r2SCAN+rVV10 run on Ge(100)-(2×1), with one Br on each dimer atom, etch step (*Ge)2(*GeBr)GeBr + MeOH(g) → (*Ge)2(*GeBr)Ge(OCH3) + HBr(g) (MeOH replacing Br), 1.28 nm² cell (remark: not checked against measurements) finished: adsorption energy ΔE_ads of the unreacted species (more negative = more strongly bound) = -0.23 eV, reaction energy from separated reactants to separated products = 0.65 eV, reaction energy from separated reactants to adsorbed products = 0.39 eV, desorption energy E_des of the volatile product = 0.26 eV
HSE06-D3(BJ)//r2SCAN+rVV10 with a CCSD(T) cluster correction run on α-cristobalite SiO2(101) with 4.9 single silanols per nm², reaction O-InMe2* + H → O-InMe* + CH4 (ligand's removal by a hydrogen atom; following O-H* + InMe3 → O-InMe2* + CH4; the grafted In is bonded to one O and one OH of the surface), 1.63 nm² cell (remark: not checked against measurements; an electron probably moves, or a bond changes, on adsorption; the surface has already gained unpaired spins) finished: binding energy of the reactant to the surface (negative if bound) = -0.27 eV
HSE06-D3(BJ)//r2SCAN+rVV10 run on Si(110), with one H on each top Si atom, reaction Si-H* + Si2Cl6 → Si-Si(SiCl3)Cl2* + HCl (ligand exchange on a hydrogen-ended surface; SiCl3 = trichlorosilyl), 1.25 nm² cell (remark: not checked against measurements) finished: binding energy of the reactant to the surface (negative if bound) = -0.55 eV, reaction energy from separated reactants to separated products = 0.44 eV, overall reaction energy at the most favourable site found (isolated reactants → isolated products) = 0.35 eV, reaction energy from isolated reactants to adsorbed products (before desorption) = 0.20 eV, volatile by-product desorption energy = 0.23 eV
RPBE//r2SCAN+rVV10 run on β-Si3N4(0001) with 6.0 NH2 and 6.0 NH per nm², reaction N-Zr(NH2)(NMe2)2* + NH3 → N-Zr(NH2)2(NMe2)* + HNMe2 (co-reactant's ligand exchange; following N-H* + Zr(NMe2)4 → N-Zr(NMe2)3* + HNMe2 and then N-Zr(NMe2)3* + NH3 → N-Zr(NH2)(NMe2)2* + HNMe2; the grafted Zr is bonded to one NH and one NH2 of the surface), 1.50 nm² cell (remark: not checked against measurements; includes a rearrangement of the surface) finished: binding energy of the reactant to the surface (negative if bound) = -0.26 eV
RPBE//r2SCAN+rVV10 run on hydroxylated alpha-Al₂O₃ (0001) surface with 15.3 bridging OH groups per square nanometre, reaction O-AlEt2* + H2O2 → O-AlEt(OEt)* + H2O (oxidant's insertion; following O-H* + AlEt3 → O-AlEt2* + C2H6; the grafted Al is bonded to one O and one OH of the surface), lateral cell area of 1.37 nm² (remark: not checked against measurements) finished: E_ads of the unreacted molecule (negative = bound) = -0.30 eV, reaction energy from separated reactants to separated products = -4.06 eV, reaction energy from separated reactants to adsorbed products, before desorption = -4.16 eV, energy of desorption of the gaseous product = 0.10 eV